DFT results

| crystal | symmetry | functional | remark | result |
|---|---|---|---|---|
| Pb3SnS4 | #221 | hybrid DFT (HSE06) | - | theoretical band gap 0.0 eV |
| K3ScCo2O6 | #58 | PBE+U | - | largest spin moment on one atom 2.860 μB |
| monoclinic Cr5Te8 | - | DFT (r2SCAN) | - | lattice constant a 12.37 Å; lattice constant b 7.927 Å; lattice constant c 9.175 Å; density 6.330 g/cm³; mean distance to the nearest neighbour 2.718 Å; β of the conventional cell 131.7 ° |
| Ag2In5 | #12 | OFR2 | doubtful: it includes the strain energy of another functional's geometry | formation energy 0.0 eV/atom |